First-principles data

| Crystal | System | Theory | Remark | C<sub>Q</sub>(²⁵Mg) [MHz] | Voronoi spin population of the atom [electrons] |
|---|---|---|---|---|---|
| MgO | N–Na defect pair (N<sub>O</sub>–Na<sub>Mg</sub>), charge +1, spin 1/2, about Cs symmetry, nucleus: Mg with 6 O at 2.04 to 2.26 Å, 3.01 Å from the atom with the most spin, mean of 2 alike | PBEsol on HSE06 geometries | this charge is never the stable one | 5.15 | 0.006 |